Be2GePbP4 [I-4] | DFT-LDA (remark: doubtful: it includes the strain energy of another functional's geometry) | formation energy: -0.1 eV/atom
Ta<sub>2</sub>CrMn<sub>2</sub>V [C2/m] | DFT (PBEsol) | computed band gap: 0.0 eV
La<sub>4</sub>AsPCl<sub>4</sub> [C2/m] | HSE06+D3(BJ) | computed band gap: 0.0 eV
La<sub>2</sub>NiZn [Amm2], at p = 3 GPa | HSE06 hybrid DFT (remark: without LO-TO splitting) | highest zone-center phonon: 189 cm-1
BaSrAg<sub>2</sub>P<sub>2</sub> [P-3m1] | r2SCAN meta-GGA | volume: 25 Å³/atom
MgZn<sub>2</sub>S<sub>3</sub> [P3m1] | HSE06 hybrid DFT | computed band gap: 3.6 eV
As<sub>2</sub>SO<sub>6</sub> [C2/c] | DFT-LDA | formation energy: -1.4 eV/atom [lab value: As2SO6 (phase not stated): formation enthalpy -1194.3 kJ/mol (298.15 K)]
In2GaAlAsSb3 [Cm] | DFT (PBEsol) | volume: 30 Å³/atom
ZnIn<sub>2</sub>S<sub>2</sub>Se<sub>2</sub> [P1], at p = 2 GPa | r2SCAN meta-GGA | volume: 25 Å³/atom
ZrPtIn [P6<sub>3</sub>/mmc] | PET-OMAD-S (machine-learned potential) | formation energy: -0.8 eV/atom
BaAuO<sub>2</sub> [C2/m] | mBEEF | volume: 24 Å³/atom
TiNbVW [F-43m], at p = 6 GPa | r2SCAN meta-GGA | volume: 15 Å³/atom
MgCuF<sub>4</sub> [P2<sub>1</sub>/c] | HSE06 hybrid DFT (remark: without LO-TO splitting) | highest zone-center phonon: 544 cm-1
Ba<sub>2</sub>AuO<sub>4</sub> [I4/mmm] | WC | formation energy: -1.9 eV/atom
Mo<sub>4</sub>ZnGaC<sub>2</sub> [P-6m2] | DFT (PBEsol) | resistivity at 300 K: 24 μΩ cm
PdP<sub>2</sub>S<sub>6</sub> [Pmna] | r2SCAN meta-GGA | static dielectric constant: 9